Simulation summary

compound  space group  system  theory  remark  result
(101) surface of α-cristobalite SiO2 with a single-silanol density of 4.9 nm⁻²  -  O atom (in a molecule with no bond to the surface; bonded to C; accepting 2 H bonds from O) of intact adsorbed acetylacetone (enol), coverage 0.61 per nm²  r2SCAN+rVV10  -  bond length O-C 1.27 Å; shortest hydrogen-bond length from H to its acceptor (accepted from O) 1.49 Å; height above the adsorbate-free surface's top heavy atom 1.4 Å
clean (0001) surface of ruthenium  -  O atom (in CH2O; bonded to C, and to 2 Ru of the surface) of the adsorbed product of the step OMe* → H2C=O* + H* (earlier: OMe is adsorbed alone), coverage 0.99 per nm²  r2SCAN+rVV10  the product may have lower forms  bond length O-C 1.40 Å; bond length O-Ru (to the surface) 2.12 Å; height above the adsorbate-free surface's top heavy atom 1.7 Å
amorphous Al2O3 with 7.2 OH per nm²  -  O atom (bonded to C, and to Al of the surface) of intact adsorbed HCHO, coverage 0.90 per nm²  r2SCAN+rVV10  one small patch, and a learned potential made the glass; the surface is metastable, as it has a lower form; at best metastable, as a reacted form is lower  bond length O-C 1.22 Å; bond length O-Al (to the surface) 2.02 Å; height above the adsorbate-free surface's top heavy atom -0.1 Å
clean Si(100)-p(2×2) with buckled dimers  -  O atom (in C2F3O2; bonded to C, and to Si of the surface; one of 2 alike) of reacted CF3COOH (split into C2F3O2 (on Si) and H (on Si)), coverage 0.85 per nm²  r2SCAN+rVV10  other products may be lower  bond length O-C 1.43 Å; bond length O-Si (to the surface) 1.73 Å; height above the adsorbate-free surface's top heavy atom 1.1 Å
4H-SiC  P63mc  Al on Si's site next to interstitial O, 4H polytype, charge -1, Cs symmetry  RPBE at r2SCAN's lattice  -  bond length O-C (at the defect) 1.423 Å
hydroxylated monoclinic HfO2(-111), with 2.3 terminal OH, 2.3 bridging OH and 2.3 H2O per nm²  -  O atom (in C2H3O2; bonded to C; accepting 3 H bonds from O) of reacted acetic acid (split into C2H3O2 (on Hf) and H (on O)), coverage 0.76 per nm²  r2SCAN+rVV10  other products may be lower  bond length O-C 1.26 Å; shortest hydrogen-bond length from H to its acceptor (accepted from O) 1.63 Å; height above the adsorbate-free surface's top heavy atom 1.1 Å
clean (0001) surface of cobalt  -  O atom (bonded to C, and to 3 Co of the surface) of intact adsorbed MeCHO, coverage 1.19 per nm²  r2SCAN+rVV10  -  bond length O-C 1.37 Å; shortest bond length O-Co (to the surface) 2.01 Å; longest bond length O-Co (to the surface) 2.06 Å; height above the adsorbate-free surface's top heavy atom 1.5 Å
clean (110) surface of molybdenum  -  O atom (in C5H13O2Si; bonded to C and Si) of reacted Si(nPr)(OMe)3 (split into C5H13O2Si (on Mo) and CH3O (on Mo)), coverage 0.65 per nm²  r2SCAN+rVV10  other products may be lower  bond length O-C 1.42 Å; bond length O-Si 1.65 Å; height above the adsorbate-free surface's top heavy atom 3.5 Å
bare Rh(111)  -  O atom (in CO; bonded to C) of the adsorbed product of the step W(CO)5* → W(CO)4* + CO* (earlier: W(CO)6 dissociates at its bond to CO), coverage 1.01 per nm²  r2SCAN+rVV10  the product may have lower forms  bond length O-C 1.18 Å; height above the adsorbate-free surface's top heavy atom 2.6 Å
bare monoclinic ZrO2(-111)  -  O atom (bonded to C, and to Zr of the surface) of intact adsorbed HCOOH, coverage 0.75 per nm²  r2SCAN+rVV10  at best metastable, as a reacted form is lower  bond length O-C 1.33 Å; bond length O-Zr (to the surface) 2.09 Å; height above the adsorbate-free surface's top heavy atom 0.8 Å
clean NiSi(010) surface (indexed in Pnma with b as the shortest axis)  -  O atom (bonded to C and Si, and to Si of the surface) of intact adsorbed SiMe3(OMe), coverage 0.89 per nm²  r2SCAN+rVV10  the thin slab distorts; the surface is metastable, as it has a lower form  bond length O-C 1.46 Å; bond length O-Si 1.75 Å; bond length O-Si (to the surface) 1.89 Å; height above the adsorbate-free surface's top heavy atom 1.9 Å
clean (111) surface of copper  -  O atom (bonded to C, and to Cu of the surface) of intact adsorbed tBuCOOH, coverage 1.14 per nm²  r2SCAN+rVV10  -  bond length O-C 1.23 Å; bond length O-Cu (to the surface) 2.07 Å; height above the adsorbate-free surface's top heavy atom 2.1 Å
beta-silicon nitride  -  C-on-N substitution neighboring the O interstitial, charge +2, C1 symmetry  PBEsol at r2SCAN's lattice  -  bond length O-C (at the defect) 1.379 Å
clean (110) surface of tungsten  -  O atom (in CO; bonded to C, and to W of the surface) of reacted tricarbonyl(1,3-cyclohexadiene)ruthenium (split into C8H8O2Ru (on W) and CO (on W)), coverage 0.88 per nm²  r2SCAN+rVV10  other products may be lower  bond length O-C 1.25 Å; bond length O-W (to the surface) 2.26 Å; height above the adsorbate-free surface's top heavy atom 2.2 Å
clean surface of InGaZnO4 in the amorphous phase  -  O atom (bonded to C, and to Zn of the surface) of intact adsorbed dicobalt hexacarbonyl tert-butylacetylene, coverage 0.86 per nm²  r2SCAN+rVV10  one small patch, and a learned potential made the glass  bond length O-C 1.16 Å; bond length O-Zn (to the surface) 2.25 Å; height above the adsorbate-free surface's top heavy atom 0.4 Å
clean (111) surface of iridium  -  O atom (bonded to C, and to 2 Ir of the surface) of intact adsorbed HCHO, coverage 0.98 per nm²  r2SCAN+rVV10  at best metastable, as a reacted form is lower  bond length O-C 1.42 Å; shortest bond length O-Ir (to the surface) 2.15 Å; longest bond length O-Ir (to the surface) 2.16 Å; height above the adsorbate-free surface's top heavy atom 1.7 Å
clean TiN(100)  -  O atom (in C2F3O2; bonded to C, and to Ti of the surface; one of 2 alike) of reacted CF3COOH (split into C2F3O2 (on Ti) and H (on N)), coverage 0.86 per nm²  r2SCAN+rVV10  other products may be lower  bond length O-C 1.25 Å; bond length O-Ti (to the surface) 2.16 Å; height above the adsorbate-free surface's top heavy atom 2.1 Å
hydroxylated anatase TiO2(001) surface (4.7 terminal OH/nm²)  -  O atom (in C9H21O6Ti; bonded to C and Ti; accepting an H bond from O; one of 3 alike) of the adsorbed product of the step O-Ti(OiPr)3* + O3 → O-Ti(OiPr)2(OCMe2-OOOH)* (earlier: Ti(OiPr)4 binds at O-H and loses OiPr as iPrOH), coverage 0.78 per nm²  r2SCAN+rVV10  the real surface's full reconstruction is left out; the product may have lower forms  bond length O-C 1.44 Å; bond length O-Ti 1.89 Å; hydrogen-bond length from H to its acceptor (accepted from O) 1.57 Å; height above the adsorbate-free surface's top heavy atom 1.5 Å
bare RuAl(110)  -  O atom (in C2H5O; bonded to C, and to Al and Ru of the surface) of reacted Si(OEt)4 (split into C6H15O3Si (on Al and Ru) and C2H5O (on Al and Ru)), coverage 1.00 per nm²  r2SCAN+rVV10  other products may be lower  bond length O-C 1.43 Å; bond length O-Al (to the surface) 1.83 Å; bond length O-Ru (to the surface) 2.28 Å; height above the adsorbate-free surface's top heavy atom 1.6 Å
Si0.5Ge0.5(100)-(2×1) slab whose dimer atoms each carry one H  -  O atom (in C5H13AlO; bonded to C and Al, and to Si of the surface) of reacted AlMe2(OiPr) (inserted into a surface Ge-Si bond), coverage 0.82 per nm²  r2SCAN+rVV10  one random arrangement of the alloy; other products may be lower  bond length O-C 1.50 Å; bond length O-Al 1.92 Å; bond length O-Si (to the surface) 1.72 Å; height above the adsorbate-free surface's top heavy atom 1.6 Å
gaseous tetraisopropoxozirconium (Zr(OiPr)4)  -  O atom (bonded to C and Zr; one of 4 alike), isolated molecule  r2SCAN+rVV10  -  bond length O-C 1.40 Å; bond length O-Zr 1.94 Å
pristine CoSi2(111) terminated by a complete Si–Co–Si triple layer  -  O atom (bonded to C and Si) of intact adsorbed Si(OEt)4, coverage 0.91 per nm²  r2SCAN+rVV10  -  bond length O-C 1.42 Å; bond length O-Si 1.67 Å; height above the adsorbate-free surface's top heavy atom 3.4 Å